## cubic perovskite KMnCl3
r²SCAN+U+rVV10 results
E_f: -1.89 eV/atom
experiment: KMnCl3 (phase not stated): formation enthalpy -223.4 kcal/mol (298 K, solution calorimetry)

## Li5Te2Br in #44
HSEsol results
E_f: -1.22 eV/atom

## Dy2RhAg in #123
r2SCAN results
E_f: -0.65 eV/atom

## La2HSe2Cl in #72
PBE results
E_f: -1.76 eV/atom